Calculated properties

compound & symmetry & functional & formation enthalpy [eV atom⁻¹] \\
\hline
AgMg2AlTe4 & I-42m & r²SCAN+rVV10 & -0.71 \\
Na2NiO2 & Cmc21 & r²SCAN+U+rVV10 & -1.34 \\
PbAu3O6 & R-3 & r2SCAN meta-GGA & -0.31 \\
ScZnIn & P-62m & r2SCAN meta-GGA & -0.41 \\